| Crystal | Symmetry | System | Theory | Remark | Result |
|---|---|---|---|---|---|
| zirconium diboride | P6/mmm, no. 191 | gallium dopant on a boron site | optB86b-vdW on r²SCAN geometries | not checked against measurements; may not be converged with the cell's size | solution energy of Ga relative to bulk Ga and bulk B 2.90 eV |
| gallium aluminum arsenide (Ga7AlAs8) | F-43m, no. 216 | tungsten dopant on an aluminum site, chemically ordered alloy | r²SCAN with HSE06 band edges | - | highest stable charge state 1 e; minimum stable charge state -1 e |
| amorphous Ga-Zn oxide (Ga:Zn = 2:1) | - | O atom (bonded to 1 Ga and 2 Zn; 3.15 Å from the defect) at an O vacancy (charge +2; the missing O was bonded to 2 Ga and 1 Zn; nearest metals Zn at 2.6 Å, Zn at 3.0 Å, Ga at 3.1 Å, Ga at 3.2 Å and Ga at 3.6 Å) | LAK on r²SCAN geometries | such values missed their lab check; a learned potential made the glass | ¹⁷O quadrupole coupling constant (C_Q) 5.42 MHz |
| interstitial O at the coincidence interface of Al3Sc(111) with O-terminated α-quartz SiO2(0001) | - | A = 0.87 nm² per solute, coincidence lattice of 3:4 surface meshes, azimuthal rotation 30°, SiO2 strained by 1.7% and 1.7% | DFT-PBEsol | the same calculation in r2SCAN missed its lab check; an idealized interface, with no sites tried inside the SiO2; the partner has distorted; the fracture surfaces are metastable; may depend strongly on the coverage; a lower structure may exist; the conductor would break within itself first; the bare oxygen-rich face may have a lower form | Rice-Wang strengthening energy per solute atom (positive = strengthening, negative = embrittling), solute remaining on the Al3Sc surface 0.01 eV |
| wurtzite-phase Al0.75Y0.25N (0001) layer between two grounded B-terminated ZrB2 (0001) contacts | - | thickness 8 cation layers, zigzag-chain ordering of the minority cation, ZrB2 in the AlB2 structure strained to the film's in-plane lattice, single domain, abrupt interfaces | TASK on r²SCAN+rVV10 geometries | not checked against measurements; the electrode is strained by up to 5.6% | normal component of the electric field within the film (negative if directed against the polarisation) 6.4 MV/cm |
| a single W adatom on Rh(110) | - | - | RPBE | the same calculation in r2SCAN+rVV10 missed its lab check on metal adatoms; the adatom is metastable, as it's lower once it enters or rearranges the surface | adatom adsorption energy, E_ads = E(slab+atom) − E(slab) − E(atom) -6.751 eV |
| NF3 on an otherwise clean Cu(100) surface | - | adsorbed without dissociation, 0.99/nm² | r²SCAN+rVV10 | this method missed its lab check; at best metastable, as a reacted form is lower in r2SCAN+rVV10 | Ead (negative values indicate attraction to the surface) -0.28 eV |
| perovskite (SrHfO3)_8 containing 1 Hf-site Zn and 2 Sr-site La | - | most stable configuration found, fully relaxed cell, P1 symmetry | DD-PBE0 on r²SCAN+rVV10 geometries | not checked against measurements | calculated energy gap 5.58 eV |
| titanium disilicide | Fddd, no. 70 | random substitution of titanium by tungsten, 11.9 defects per 100 lattice sites, i.e. 36% of the Ti sublattice | DFT-PBEsol | - | typical W–W nearest-neighbor distance 3.19 angstrom; typical distance d(W–Ti) to the closest Ti atom 3.16 angstrom; typical distance d(W–Si) to the closest Si atom 2.54 angstrom; typical Ti–Ti nearest-neighbor distance 3.15 angstrom; typical distance d(Ti–Si) to the closest Si atom 2.52 angstrom; typical Si–Si nearest-neighbor distance 2.49 angstrom |
| Si(100)-2×1 fully terminated by H–Si–Si–H dimers | - | reaction Si-H* + SiH3(NMe2) → Si-SiH3* + HNMe2 (ligand exchange on a hydrogen-ended surface), periodic cell with a 1.18 nm² cross section | r²SCAN+rVV10 | - | μz(TS) − μz(initial surface) per cell with z pointing out of the surface 0.91 e Å; net charge on the reacting H atom from Hirshfeld population analysis of the transition state 0.07 e; net charge on the reacting N atom from Hirshfeld population analysis of the transition state -0.05 e; change in outward dipole moment per cell from the pre-reaction to the post-reaction surface (any gaseous product removed) 0.00 e Å |
| osmium monosilicide | Pm-3m, no. 221 | unsupported 3.09-nm-thick nanosheet with (100) faces, made, thickness 21 atomic layers, two Si-terminated surfaces, T = 300 K, I ∥ [011] | DFT-r2SCAN | not checked against measurements; magnetic here, unlike the bulk, perhaps spuriously; functionals differ widely on its moments; another spin state competes | Sharvin conductance per unit width 17.0 G₀/nm; ballistic conductance per unit cross-sectional area 0.428 ×10¹⁵ S/m²; area-normalized ballistic conductance relative to bulk 0.935; σ/σ_bulk (same constant τ) 0.654; fraction of the ballistic conductance carried by the more conductive spin channel 50 % |
| reaction of SiH3-SiH3 with H2O in water breaking the Si-Si bond (Si cluster model) | - | direct reaction in pure water with 2 more waters included explicitly, no intermediate adduct | ωB97M-V/SMD//B3LYP-D4 | this method missed its lab check; the change with temperature is unreliable | activation free energy at 80 °C (largest rise from the reactants or any earlier minimum) 153.8 kJ/mol; decadic logarithm of the Eyring–Polanyi rate per bond in s⁻¹ at 80 °C in neat water -9.9; activation free energy at 160 °C (largest rise from the reactants or any earlier minimum) 165.9 kJ/mol; decadic logarithm of the Eyring–Polanyi rate per bond in s⁻¹ at 160 °C in neat water -7.1 |
| α-cristobalite SiO2(101) with 4.9 single silanols per nm² | - | band of the antisymmetric N-C stretch of CH3 bonded to N (mixed with the rock of CH3 bonded to C; 2 modes per cell) at the reacting site after the step O-H* + Mo(NtBu)2(NMe2)2 → O-Mo(NtBu)2(NMe2)* + HNMe2, 1.6 nm² cell | DFT-PBEsol | not checked against measurements; the product may have lower forms; rough, from few k-points | infrared intensity per cell, sum of the two in-plane polarizations 7.8 km/mol |
| gaseous CF3CF=CHF | - | name: (Z)-1,2,3,3,3-pentafluoropropene | binary-encounter-Bethe (BEB) theory on G0W0 levels//ωB97X-D3(BJ) | not checked against measurements | electron-impact ionisation rate coefficient for Maxwellian electrons at kT = 2 eV 5.3e-17 m³/s; electron-impact ionisation rate coefficient for Maxwellian electrons at kT = 3 eV 6.2e-16 m³/s; electron-impact ionisation rate coefficient for Maxwellian electrons at kT = 5 eV 5.9e-15 m³/s; electron-impact ionisation rate coefficient for Maxwellian electrons at kT = 10 eV 4.5e-14 m³/s |
| amorphous InGaZnO_x (In/Ga/Zn molar ratio 3/2/1) | - | O atom (neighbours Ga at 1.89 Å (which has 5 O), In at 2.06 Å (5 O), In at 2.20 Å (5 O); 2.24 Å from the defect) at an O vacancy holding one H (charge -1; as H on metal; the missing O was bonded to 2 In and 1 Ga; nearest metals Ga at 1.9 Å, In at 2.3 Å, In at 2.3 Å, In at 3.3 Å and In at 3.5 Å) | HSE06 ΔSCF on r²SCAN geometries | not checked against measurements; a learned potential made the glass; it may ionize in a larger cell; metals trap two of the electrons, and in HSE06 such forms are almost never as stable as charge +1; without the cell's charged background, about 0.2 eV higher per unit of positive charge | ΔBE(O 1s) relative to the O mean in the defect-free film -0.47 eV |
| MoCl4 on the Si-terminated (112) surface of tetragonal MoSi2 bearing 4.0 N(CH3)2 species per nm² | - | simulation cell of 1.24 nm² in the surface plane | RPBE//rev-vdW-DF2 | the same calculation in rev-vdW-DF2 missed its lab check on clean surfaces; the surface itself rearranges; a bond is so stretched that an adsorbate may be little more than its pieces; the layer rearranges into a higher form than its reference, and a lower one may exist; an adsorbed state may be short-lived; it may split as it lands | change in adsorption energy relative to the clean surface (positive = weaker binding) 4.01 eV |
| w-Al0.67Sc0.33N with 4.17% As on the anion sublattice | - | cell relaxed to zero stress, single Al32Sc16N46As2 SQS, lowest-energy polarization inversion path found with no imposed uniformity, 48 f.u. | DFT-r2SCAN | not checked against measurements | ΔEsw (switching barrier) 58.9 meV per formula unit |
| H-covered Ge(110) | - | reaction Ga(CH3)3(g) + H* → Ga(CH3)2* + CH4(g) (exchange with a surface group; the two bonds swap partners) at a surface Ge atom, 1.36 nm² cell | r²SCAN+rVV10 | - | difference in zero-point energy between the transition state and the adsorbed state 0.00 eV; ZPE(TS) − ZPE(separated reactants) 0.04 eV; ΔZPE_ads before reaction 0.04 eV; change in the reaction energy on including ZPE, for separated reactants going to separated products 0.09 eV |
| the gas-phase oxidative addition Ru(C6H6) + GeH4 → RuH(C6H6)(GeH3) | - | - | ωB97X-D3(BJ) | - | Hirshfeld charge on Ru in the product 0.26 e |
| bare Mo2N(001) in its β phase | - | ordered monolayer of the carboxylic acid C5H10O2 (R-COOH → RCOO* + ½ H2, R = butyl), areal density 5.54 nm⁻², 1-molecule supercell | rev-vdW-DF2 | this kind of calculation missed its lab check; r2SCAN+rVV10's magnetism here may be an artefact | monolayer thickness d between the uppermost atoms of the uncoated substrate and of the molecules, neglecting H 7.1 angstrom |
| an O vacancy near the interface of orthorhombic Hf0.5Zr0.5O2(100) on amorphous Al2O3 | - | 2.3 Å into the amorphous Al2O3 from interface 1, total charge +1, reaction: H in the O vacancy → the vacancy + H on a nearby anion | HISS | one path at one site in one model; the products have a lower arrangement; not checked against measurements | ETS − EFS 1.08 eV; total-energy change from initial to final state 2.59 eV |
| La/Mo co-substituted Pca2₁ ZrO2 (La on 6.25% of cation sites, Mo on 3.12% of cation sites) | - | cell relaxed to zero stress, single Zr29La2MoO64 SQS, lowest-energy polarization inversion path found with no imposed uniformity, 32 f.u. | DFT-r2SCAN | not checked against measurements | ΔEsw (switching barrier) 10.5 meV per formula unit |
| Al(CH3CH(CH2)CH3)3I(a) → Al(CH3CH(CH2)CH3)2I(a) + CH3CH(CH2)CH3(a) on Al-terminated D0_23-type ZrAl3(110) | - | - | RPBE//rev-vdW-DF2 | this method puts whole depositions too far uphill; an adsorbate has partly split | surface reaction energy ΔE, each adsorbate in its own cell -0.22 eV |
| β-ZrF4(100) with one extra ZrF4 unit | - | reaction Zr* + 4 F* + 3 H2(g) → ZrH3F(g) + 3 HF(g) at the added Zr atom (originally bonded to 6 F), lateral cell area of 1.54 nm² | ωB97M-V//r²SCAN+rVV10 | r2SCAN+rVV10 missed its lab check on which materials etch | net reaction energy per atom removed 8.76 eV |